DFT results

Fe6NiPt in P4/mmm; LDA; net spin moment: 2.10 μ_B/atom
trigonal NiSn2F6 (10-10) in P-3, no. 147, 20.3 Å film; PBEsol; net spin moment: 0.22 μ_B/atom
ferberite (iron tungstate) in P2/c, no. 13; BEEF-vdW; net spin moment: 0.67 μ_B/atom
trigonal RhLiKF6 (11-20) in P312, no. 149, 10.5 Å film; r2SCAN; net spin moment: 0.11 μ_B/atom